DFT (PBEsol) gives the (110) surface plane of ordered Fe2Ga0.5Al2.5 (P4/mmm) (6.2 Å film) a surface energy of 1.93 J/m².
EAM (force field) predicts that CoNiPt4 (P4/mmm) (remark: without LO-TO splitting) has a top optical phonon of 237 cm⁻¹.
hybrid DFT (HSE06) gives the (100) surface plane of Ag4Zn (C2/m) (9.5 Å film) a work function of 3.88 eV.
r²SCAN+SOC gives the (100) surface plane of IrPdSnZn (I-4m2) (6.2 Å film) a work function of 4.54 eV.
DFT (PBEsol) gives C6Mo3TaTi4 (P1) a density of states within about 0.4 eV of the Fermi level of 0.432 states/eV per atom and an energy of mixing from Ti2Ta2C3 and Ti2Mo2C3 in the C2/m structure of 2.705 meV/atom.
DFT (r2SCAN) gives the point defect Zr_Ti in NbO6Pb2Ti (P4/mmm) (1 in 4) a density of states within about 0.4 eV of the Fermi level of 0.286 states/eV per atom.
DFT (PBEsol) predicts that CoCuNi (P4mm) has a lowest optical phonon at the zone centre (negative if imaginary) of 104.0 cm⁻¹.
DFT (r2SCAN) predicts that IrYb (Pm-3m) (remark: doubtful) has an energy of formation of -0.55 eV per atom.
DFT (r2SCAN) gives AuMg2Y (F-43m) a lattice constant a of 6.984 Å.
rMS-RPBEl predicts that a slab model of the (110) surface of AlAuScZn (about 9 Å thick, with Li for the outermost Zn) has a work function of 3.07 eV.
TASK predicts that the (100) surface plane of Ni3Pt4W2 (C2/m) (8.1 Å film) has a theoretical band gap of 0.00 eV.
PBEsol+U predicts that the point defect Cd_Al (site 1 of 2) in ordered Sc0.25In0.25Al0.5N (Pmm2) (1 in 8) (remark: doubtful) has a net spin moment of the cell of 0.019 μB and a largest spin moment on one atom of 0.002 μB.